rhombohedral ZrGe4SiN8 [R3m, no. 160]; BEEF-vdW; calculated maximum gap around the Fermi energy: 1.185 eV; calculated energy gap between occupied and unoccupied states: 1.185 eV
Au5In5Sn2Bi3 [R3m], Pt substituting for Au (next to 3 Bi, 2 In and 3 Sn), 20% Pt; r²SCAN+SOC; density of states N(E) averaged over approximately EF ± 0.4 eV: 0.364 states/eV per atom
ScGe2 [C2/c], Al substituting for Ge (site 2 of 3), 1 in 32; HSE06; substitutional energy: 0.11 eV
tetragonal Zn2OS [I-42d, no. 122], (110) face, 3.5 Å thin film; rMS-RPBEl; EA: 3.15 eV